DFT results

full-Heusler FeCo2Ga | TASK | mean density of states in a window of roughly ±0.4 eV centred on E_F: 0.474 states/eV per atom | DOS spin polarization near E_F: -28.20 % | largest single-site spin moment (m_max): 3.055 μB
Y2BiO2 [I4/mmm], Zr substituting for Bi, 1 in 5 | DFT (r2SCAN) | mean dopant–neighbour distance over the 20 closest atoms: 3.717 Å | per-atom volume change ΔV/V_0: 4.570 %
ordered Mg0.75Zn0.25Cu2 [Cm], Ag at the Cu position (site 3 of 4), 1 in every 24 substituted | DFT (LDA) (remark: doubtful: it includes the strain energy of another functional's geometry) | ΔE_sub: 0.39 eV
ZnCdGe2P2As2 [C2] | r²SCANh | calculated electronic band gap: 1.35 eV